Calculations on TaMo2W3 (space group P4/mmm) with optB88-vdW yield a formation energy of -0.06 eV per atom.